Compound & Symmetry & System & Functional & Remark & Magnetic moment [μB per atom] \\
\hline
MnFeAlAs & P2$_{1}$, No. 4 & -1% uniaxial strain along [100] & DFT (LDA) & - & 0.7 \\
Nb$_{2}$Co$_{3}$Ag & R$\bar{3}$m, No. 166 & - & DFT (LDA) & - & 0.6 \\
Fe$_{3}$Co$_{2}$Pt$_{7}$ & P$\bar{4}$m2, No. 115 & - & RPBE & - & 1.3 \\
La$_{2}$CoCuSb$_{4}$ & P$\bar{4}$m2, No. 115 & -0.75% biaxial strain in the (001) plane & DFT-PBEsol & doubtful & 0.1 \\